Calculated properties

Task: estimate the DFT-LDA result for Ga4AlP3As2 (R3m, No. 160) (remark: doubtful: it includes the strain energy of another functional's geometry).
Answer: enthalpy of formation -0.40 eV per atom